Computed values

## SiBr(CH3)2 on W(110)
RPBE//rev-vdW-DF2 results
remark: the same calculation in rev-vdW-DF2 missed its lab check; some starts fell apart, so it may be short-lived
formation energy (against CH4(g), SiH4(g), HBr(g) and H2(g)): 1.47 eV

## CCHCHCHCCHCH2CO on Rh(111)
rev-vdW-DF2 results
remark: this method missed its lab check
formation energy (against CH4(g), H2O(g) and H2(g)): 7.32 eV

## Ta((CH3)3CN)(HN(CH3)2)(N(CH3)2)2(NH) adsorbed on N-terminated ε-TaN(10-11)
r2SCAN+rVV10//rev-vdW-DF2 results
remark: the same calculation in rev-vdW-DF2 missed its lab check
formation energy (against Ta(s), CH4(g), NH3(g) and H2(g)): 3.32 eV

## CH3N(C)CH2 on Ni(111)
rev-vdW-DF2 results
remark: this method missed its lab check
formation energy (against CH4(g), NH3(g) and H2(g)): 3.34 eV

## MoO(OH) on Mo(321)
rev-vdW-DF2 results
remark: this method missed its lab check
formation energy (against Mo(s), H2O(g) and H2(g)): -2.82 eV

## N(CH3)2/γ-TiAl(110) (Al-terminated)
rev-vdW-DF2 results
remark: this method missed its lab check
formation energy (against CH4(g), NH3(g) and H2(g)): 0.91 eV

## interstitial H near the interface of Si3N4 on the polar faces of Al0.25Ga0.75N, 1.2 Å into the Al0.25Ga0.75N from interface 1, the metal face, (0001), of Al0.25Ga0.75N against Si3N4, bonded to 1 N at charge +1, bonded to 2 Al + 1 Ga at charge -1, Fermi level at the VBM of Al0.25Ga0.75N, against H2 molecules
DFT (r2SCAN) results
remark: one site in one model; the H stays a proton, with its electrons on the stack's own atoms; not checked against measurements
formation energy (charge 0): 2.63 eV

## CH2NC(CH3)NC on Co(0001)
RPBE//rev-vdW-DF2 results
remark: the same calculation in rev-vdW-DF2 missed its lab check
formation energy (against CH4(g), NH3(g) and H2(g)): 7.06 eV

## SiH2Cl adsorbed on Si-terminated NbSi2(10-12) precovered with 5.2 I per nm², 1.53 nm² cell
optB88-vdW//rev-vdW-DF2 results
remark: the same calculation in rev-vdW-DF2 missed its lab check on clean surfaces
formation energy (against SiH4(g), HCl(g) and H2(g)): -1.49 eV
change in adsorption energy from the clean surface (positive if weaker): 0.11 eV

## self-trapped holes (a peroxide at charge +2) in amorphous Ga-Zn oxide (Ga:Zn = 1:1), on atoms within a few Å of an O site at the top of the valence band, originally bonded to Zn at 1.89 Å, Zn at 1.90 Å, Zn at 1.91 Å, Fermi level at the conduction band minimum, against the perfect film
DFT (r2SCAN) results
remark: a learned potential made the glass; not checked against measurements, and a related check on crystals missed; a single hole may be bound too weakly; one site in one model; a lower form of another sort isn't counted; the holes would rather be in the valence band
formation energy (charge +1): 2.15 eV

## adsorbed cyclo[CH(SiH)CHCHCHCH] on the Ni-terminated δ-Ni2Si(100) surface (axes b < a < c)
rev-vdW-DF2 results
remark: this method missed its lab check
formation energy (against SiH4(g), CH4(g) and H2(g)): 3.39 eV

## interstitial oxygen in amorphous indium gallium zinc oxide (In:Ga:Zn = 3:1:1), at a site where it rests at charge 0 as a peroxide ion, with O bonded to Ga at 2.08 Å, In at 2.11 Å, and O bonded to In at 2.18 Å, In at 2.24 Å, In at 2.43 Å, Fermi level at the conduction band minimum, against ½O2
hybrid DFT (HSE06) results
remark: a learned potential made the glass; not checked against measurements, and a related check on crystals missed; a single hole may be bound too weakly; one site in one model; a lower form of another sort isn't counted
formation energy (charge -1): 0.40 eV